Q: What does RPBE ΔSCF on r2SCAN+rVV10 geometries give for a C atom (in CO; bonded to O, and to 2 Ru and Al of the surface) of reacted Cr(CO)6 (split into C5CrO5 (on Al and Ru) and CO (on Al and Ru)) on clean RuAl(110) (surface coverage 1.00 nm⁻²) (remark: its lab check passed, but had no case like this; other products may be lower)?
A: The Fermi-referenced C 1s XPS binding energy calibrated to a single measured peak is 285.40 eV.

Q: What does PBEsol ΔSCF on r2SCAN+rVV10 geometries give for a C atom (bonded to H and 2 C, and to Ir of the surface; C-C 1.42 to 1.47 Å, C-surface Ir 2.30 Å; one of 2 alike) of intact adsorbed benzene on Ir(111) with one fcc-bound O atom per four top-layer Ir atoms (2×2 periodicity) (surface coverage 0.98 nm⁻²) (remark: its lab check passed, but had no case like this; a bond of the surface opens)?
A: The Fermi-referenced C 1s XPS binding energy calibrated to a single measured peak is 284.40 eV.

Task: estimate the PBEsol ΔSCF on r2SCAN+rVV10 geometries result for a C atom (bonded to 3 F and C) of intact adsorbed CF3COOH on dried amorphous SiO2, with strained, exposed Si and 1.4 free OH per nm² (coverage 0.69 per nm²) (remark: its lab check passed, but had no case like this; one small patch, and a learned potential made the glass; the surface is metastable, as it has a lower form; at best metastable, as a reacted form is lower; less sure, as electrons probably drifted into a level that the hole pulls down).
Answer: C 1s XPS peak position on a binding-energy scale zeroed at the adsorbate-free surface's vacuum level and calibrated with one measured line 299.52 eV

Task: estimate the RPBE ΔSCF on r2SCAN+rVV10 geometries result for a C atom (bonded to 2 H and 2 C; 3.4 Å above the adsorbate-free surface's top heavy atom) of intact adsorbed HexSH on bare Ru(0001) (coverage 0.99 per nm²) (remark: its lab check passed, but had no case like this; at best metastable, as a reacted form is lower).
Answer: Fermi-referenced C 1s XPS binding energy calibrated to a single measured peak 284.76 eV

Q: What does HSE06 ΔSCF on r2SCAN+rVV10 geometries give for a C atom (bonded to O and W; C-O 1.14 Å, C-W 2.06 Å; one of 3 alike) of intact adsorbed W(CO)6 on bare Si(100), with buckled dimers (p(2×2)) (coverage 0.85 per nm²) (remark: its lab check passed, but had no case like this; at best metastable, as a reacted form is lower; less sure, as electrons probably drifted into a level that the hole pulls down)?
A: The C 1s XPS peak position on a binding-energy scale zeroed at the adsorbate-free surface's vacuum level and calibrated with one measured line is 292.51 eV.

Task: estimate the RPBE ΔSCF on r2SCAN+rVV10 geometries result for a C atom (in C5H7O; bonded to H and 2 C) of reacted acetylacetone (enol) (split into C5H7O (on Ta) and OH (on Ta)) on clean c-TaN(100) with a distorted structure (surface coverage 0.65 nm⁻²) (remark: its lab check passed, but had no case like this; the thin slab distorts; the surface is metastable, as it has a lower form; the slab is probably too thin, so it may be 0.4 eV off; other products may be lower).
Answer: Fermi-referenced C 1s XPS binding energy calibrated to a single measured peak 283.87 eV

Q: What does HSE06 ΔSCF on r2SCAN+rVV10 geometries give for a C atom (in C8H20HfN2; bonded to 3 H and C; one of 4 alike) of the adsorbed product of the step O-H* + O-Hf(NEt2)3* → (O)2Hf(NEt2)2* + HNEt2 (earlier: Hf(NEt2)4 binds at O-H and loses NEt2 as HNEt2) on hydroxylated monoclinic HfO2(-111) surface (2.3 terminal OH/nm², 2.3 bridging OH/nm²) (surface coverage 0.76 nm⁻²) (remark: its lab check passed, but had no case like this; the product may have lower forms)?
A: The C 1s XPS peak position on a binding-energy scale zeroed at the adsorbate-free surface's vacuum level and calibrated with one measured line is 289.81 eV.

Q: What does PBEsol ΔSCF on r2SCAN+rVV10 geometries give for a C atom (bonded to 2 H and 2 C; one of 2 alike) of intact adsorbed BuNH2 on amorphous Si3N4 surface with 4.3 NH2 and 4.3 NH groups per nm² (surface coverage 0.86 nm⁻²) (remark: its lab check passed, but had no case like this; one small patch, and a learned potential made the glass; the surface is metastable, as it has a lower form; a bond of the surface opens)?
A: The C 1s XPS peak position on a binding-energy scale zeroed at the adsorbate-free surface's vacuum level and calibrated with one measured line is 290.05 eV.